Simulation summary

1. SnGe3 (space group P-4m2), (103) surface: DFT-r2SCAN surface formation energy 0.9 J/m2
2. triclinic K3OSb (space group P1): DFT-r2SCAN net spin moment 0.0 μB per atom
3. orthorhombic Nb2Se4Sr (space group Pmmn): DFT-r2SCAN density ρ 5.81 g/cc, signed distance to the hull of all other phases (positive above) 25 meV per atom, cohesive energy E_c 4.93 eV per atom
4. tetragonal Nb2Se (space group P4/nmm): r2SCAN+rVV10 interlayer sliding barrier 8.78 meV Å⁻², energy barrier for interlayer sliding at the more resistant gap if two exist 8.78 meV Å⁻²
5. Gd20O23(O2)7 (space group C2/m): r2SCAN+rVV10 net spin moment 0.0 μB per atom
6. BaSrOI2 (space group C2/m): an estimate of Ce³⁺'s light (r2SCAN+U ΔSCF and a learned potential's force constants, scaled to measurement) estimated Ce³⁺ 5d→4f emission energy 2.61 eV
7. monoclinic Ca5N6Si2 (space group C2/m): DFT-HSE06 calculated energy band gap 3.5 eV
8. orthorhombic S8Ti7 (space group Amm2): DFT-PBEsol E_form -1.5 eV per atom
9. Al3C (space group R-3m): r2SCAN+rVV10 net spin moment 0.0 μB per atom
10. trigonal Al6NiPt3 (space group P-3m1): DFT-r2SCAN modulus of elasticity in shear 86 GPa, Young's modulus 219 GPa
11. tetragonal BeMgTe2 (space group I-42d): DFT-r2SCAN atomic volume 28 Å^3/atom
12. orthorhombic CuNi2 (space group Pmmn): DFT-r2SCAN (remark: the magnetic order is undecided) net spin moment 0.0 μB per atom
13. monoclinic FMgO4SiY (space group C2/c), (111) surface: r2SCAN+rVV10 surface formation energy 1.2 J/m2
14. Ni2In2Al (space group P-3m1): DFT-PBEsol atomic volume 16 Å^3/atom
15. tetragonal CdPt2Ti (space group I4/mmm), (112) surface: DFT-r2SCAN work function φ 4.4 eV
16. trigonal As14In19Te7 (space group P31m): r2SCAN+rVV10 density ρ 5.63 g/cc, signed distance to the hull of all other phases (positive above) 23 meV per atom, cohesive energy E_c 3.12 eV per atom, density of states at the Fermi level 0.13 per eV per atom